| crystal | system | functional | work function [eV] |
|---|---|---|---|
| YNi₂Zn₄ | film with its surfaces parallel to the (100) planes, thickness ≈ 10 Å, indices referred to the ordered cell | r2SCAN | 4.08 |